Calculated properties

formula & symmetry & theory & remark & result \\
\hline
C12H12N2O5 & P-1, triclinic & r²SCAN+rVV10 & - & ⟨q_Bader⟩(C) 0.23 e; ⟨q_Bader⟩(H) 0.15 e; ⟨q_Bader⟩(O) -0.83 e; ⟨q_Bader⟩(N) -0.23 e \\
MgRh2Bi4 & R-3m, rhombohedral & r²SCAN+rVV10 & - & Mg–Rh nearest-neighbor distance 2.72 Å; Rh–Bi nearest-neighbor distance 2.80 Å \\
Ba2TeSe3 & Immm & r²SCAN+rVV10 & - & stiffness matrix element C44 16.8 GPa; stiffness matrix element C55 7.8 GPa; stiffness matrix element C66 10.3 GPa \\
CaPd4P3 & P4/mmm, tetragonal & DFT-r2SCAN & - & absorption cross section per particle volume (C_abs/V) for a small sphere immersed in water, 400 to 700 nm 22 μm²/μm³; absorption cross section per particle volume (C_abs/V) for a small sphere immersed in water, 700 to 1350 nm 9.1 μm²/μm³ \\
Ba2Mg15Zn2 & R-3m, rhombohedral & DFT-r2SCAN & - & L* (CIELAB colour) 91; CIELAB a* (+ red, − green) 1; CIELAB b* (+ yellow, − blue) 1; C* 1 \\
NaV(SO4)2 & C2/m, monoclinic & r²SCAN+U & - & Weiss temperature -1.4 K \\
Pd5Pt2Au2 & P-1 & DFT-r2SCAN & - & average Bader volume of Pd 14.7 Å3; average Bader volume of Pt 16.8 Å3; average Bader volume of Au 16.6 Å3 \\
Tl6TeO6 & R-3, rhombohedral & DFT-r2SCAN & - & basal-plane hole effective mass 2.4 m0; hole effective mass along the c axis 1.4 m0 \\
BaLa3S4 & P63/mmc & r²SCAN+rVV10 & - & interband ε2 at 3 eV 1.9; interband ε2 at 5 eV 4.3 \\
Ta4RhIr3 & Pmmm, orthorhombic & DFT-r2SCAN & - & stiffness matrix element C11 480 GPa; stiffness matrix element C12 209 GPa; stiffness matrix element C13 211 GPa; stiffness matrix element C22 361 GPa; stiffness matrix element C23 263 GPa; stiffness matrix element C33 359 GPa \\
CaPd3Ga2 & P6/mmm, hexagonal & DFT-r2SCAN & - & absorption cross section per particle volume (C_abs/V) for a small sphere immersed in water, 400 to 700 nm 25 μm²/μm³; absorption cross section per particle volume (C_abs/V) for a small sphere immersed in water, 700 to 1350 nm 4.3 μm²/μm³ \\
Ti3NiO & Cmcm, orthorhombic & DFT-r2SCAN & metallic, and in good metals electrons carry most of the heat & Pugh's ductility index (B/G) 2.02; speed of sound (longitudinal) 7.37 km/s; transverse sound velocity 4.03 km/s; Debye velocity 4.49 km/s; characteristic Debye temperature Θ 574 K; amorphous limit of the lattice thermal conductivity 1.6 W/m-K \\